Computed values

According to GGA-PBEsol, Nb solute substituting for Au at the 60° dislocation with Burgers vector 1/2⟨110⟩ in cubic Au in Fm-3m (b = 1/2⟨110⟩, ξ ∥ ⟨110⟩, (111) glide plane, defect repeated periodically every 8.7 Å along the line) has a Nb nearest-neighbour distance at the dislocation core of 2.76 Å, a net charge of Nb at the dislocation core from Löwdin population analysis of -0.12 e, a separation between the most favourable binding site and the centre of the dislocation core of 0.6 Å and an excess Voronoi cell volume at its preferred segregation site in the solute-free core of -0.9 %.
According to r²SCAN, substitutional Nb on the Si site at the core of a vacancy-type Frank partial in cubic Si in Fd-3m (Burgers vector 1/3⟨111⟩, line along ⟨110⟩, fault plane (111), core structure: 5/7 ring, with every atom fourfold, one defect per 15.4 Å of line) has a distance between niobium and its closest atom in the bulk, charge 0 of 2.51 Å, a net charge on the niobium atom from Löwdin population analysis, for the bulk defect with total charge 0 of 0.60 e, a Hirshfeld μ(Nb), bulk site, charge state 0 of 0.73 μB and a relaxation volume Ω_rel in the bulk for charge state 0 of 10.0 Å3.
According to GGA-PBEsol, Nb_Rh at the 1/2⟨110⟩ edge dislocation in cubic Rh in Fm-3m (b = 1/2⟨110⟩, ξ ∥ ⟨112⟩, (111) glide plane, defect repeated periodically every 9.3 Å along the line) has a shortest interatomic distance to Nb in the bulk crystal of 2.68 Å and a Lowdin charge of Nb, bulk of 0.24 e.